Simulation summary

Calculations on the reaction O-H* + Y(MeCp)3 → O-Y(MeCp)2* + MeCpH (Y(MeCp)3 = tris(methylcyclopentadienyl)yttrium) at a full inhibitor layer of butanethiol (bound by BuSH + OH* → C4H9S* + H2O; 3.3 per nm²), less one molecule per cell, on amorphous HfO2 with 6.7 OH per nm² (1.19 nm² cell, gas at 10 Pa) with transition-state theory on HSE06-D3(BJ)//r2SCAN+rVV10 (remark: not checked against measurements; an unconfirmed saddle; one patch of a glass that a learned potential made; with estimated vibrations) yield an activation energy of the reaction from the adsorbed state, from the local Arrhenius slope at 250 °C of 0.88 eV, a lg(k/s⁻¹) for the reaction starting from the adsorbed state, 250 °C of 4.6, a log10 of the back-reaction rate constant in s⁻¹ at 250 °C of 6.9 and a log10 of the reaction probability per impingement at T = 250 °C of -1.4.
With optB88-vdW//r2SCAN+rVV10, we obtain for the reaction O-H* + Ni(dmap)2 → O-Ni(dmap)* + Hdmap (Ni(dmap)2 = bis(1-dimethylamino-2-propoxo)nickel) at a full inhibitor layer of (dimethylamino)trimethylsilane (bound by SiMe3(NMe2) + H* → SiC3H9* + C2H7N; 2.8 per nm²) on amorphous SiO$_2$ with 4.1 OH per 100 Å² of surface (1.45 nm² cell) (remark: not checked against measurements; crowded by its periodic images; from a constrained structure, not a true saddle; its electronic state is in doubt; one patch of a glass that a learned potential made; the slab has a lower form) a transition-state energy relative to the adsorbed state of 3.35 eV.
Calculations on the reaction Mo(CO)6 → Mo(CO)5* + CO* at a full inhibitor layer of ethanol (bound by EtOH → C2H5O* + ½ H2; 6.7 per nm²) on bare TiN(100) (1.78 nm² cell) with optB88-vdW//r2SCAN+rVV10 (remark: not checked against measurements) yield an adsorbed-product state energy with respect to the isolated reactants of 0.37 eV.
With optB88-vdW//r2SCAN+rVV10, we obtain for the reaction HfCp2Me2 → C12H15Hf* + H* (by C-H scission; HfCp2Me2 = bis(cyclopentadienyl)dimethylhafnium) at a full inhibitor layer of (dimethylamino)trimethylsilane (bound by SiMe3(NMe2) → SiC5H14N* + ½ H2; 1.9 per nm²), less one molecule per cell, on bare Ru(0001) slab (1.57 nm² cell) (remark: not checked against measurements; an unconfirmed saddle; the inhibitors move aside, over an unknown barrier) an E$_{TS}$ relative to the separated reactants of -1.07 eV, a transition-state energy relative to the adsorbed state of -0.05 eV and an increase in TS energy caused by the inhibitor, relative to the uninhibited surface, each at its best site of -0.11 eV.
Calculations on the reaction [C4H9S]* + Hf(MeCp)2Me(OMe) → Me* + [C4H9S]Hf(MeCp)2(OMe) (Hf(MeCp)2Me(OMe) = methoxo(methyl)bis(methylcyclopentadienyl)hafnium) at a full inhibitor layer of butanethiol (bound by BuSH → C4H9S* + ½ H2; 6.1 per nm²) on bare W(110) slab (1.48 nm² cell, gas at 10 Pa) with transition-state theory on rev-vdW-DF2//r2SCAN+rVV10 (remark: not checked against measurements; an inhibitor lifts off the surface, over an unknown barrier; from a constrained structure, not a true saddle; with estimated vibrations) yield a lg(k/s⁻¹) for the reaction starting from the adsorbed state, 250 °C of -75.2.
With optB88-vdW//r2SCAN+rVV10, we obtain for H2O adsorbed on a full inhibitor layer of CF3COOH (bound by CF3COOH → C2O2F3* + ½ H2; 6.1 per nm²) on bare Cu(111) slab (1.48 nm² cell) (remark: r2SCAN+rVV10 missed its lab check on layers' densities and losses; includes a rearrangement of the surface) an energy of molecular adsorption, with negative values meaning bound of -0.75 eV.